hydrogen interstitial near the heterointerface of an amorphous HfO2 film on amorphous In3GaZn2O8 (within amorphous HfO2, 0.6 Å off interface 1, attached to 1 O in charge state q = +1, to 2 Hf and 1 Zn in charge state q = -1) was studied in hybrid DFT (HSE06) (remark: one site in one model; one charge is only metastable; this method missed its lab check; includes rebonding), where its vertical defect level above the valence band edge of amorphous In3GaZn2O8, charge state 0 to +1 equals 0.14 eV, its reorganisation energy released in charge state +1 after vertical charge transition from 0 equals 4.75 eV and its 1D configuration coordinate offset ΔQ, charge states +1/0 equals 10.7 amu^½ Å.

Within hybrid DFT (HSE06), V_O near the a-Al2O3/a-In3GaZn2O8 interface (site in the amorphous Al2O3 film, 5.2 Å off interface 1, CN = 4 (Al)) (remark: one site in one model; one charge is only metastable; a nearby site is lower; a lower state of another sort isn't counted; a lower structure may be missing; this method missed its lab check; includes rebonding) is found to have a vertical defect level above the valence band edge of amorphous In3GaZn2O8, charge state +1 to +2 of 1.06 eV, a reorganisation energy released in charge state +2 after vertical charge transition from +1 of 2.83 eV and a 1D configuration coordinate offset ΔQ, charge states +2/+1 of 13.0 amu^½ Å.